First-principles data

Au8AgSi2 (C2/m) / OFR2 (remark: doubtful: it includes the strain energy of another functional's geometry) / formation energy: 0.05 eV/atom
PdIrFe$_4$Ge$_2$ (P-4m2, #115) / rVV10 (remark: doubtful: it includes the strain energy of another functional's geometry) / formation energy: 0.02 eV/atom
PbMg$_2$S$_3$ (P-3m1, #164) / DFT-PBEsol / formation energy: -1.14 eV/atom
Ca$_2$Sb$_3$AsP$_2$ (P1, #1) / DFT-PBEsol / formation energy: -0.43 eV/atom
WNi2Si2 (I4/mmm) / SevenNet-0 (machine-learned potential) / formation energy: -0.22 eV/atom
HoNaRbKF$_6$ (P4$_2$/mmc, #131) / SevenNet-l3i5 (machine-learned potential) / formation energy: -3.33 eV/atom
Zn$_3$GeO$_4$ (P1, #1) / DFT-r2SCAN / formation energy: -1.45 eV/atom
Fe$_3$Mn (P4/mmm, #123) / DFT-PBEsol / formation energy: 0.04 eV/atom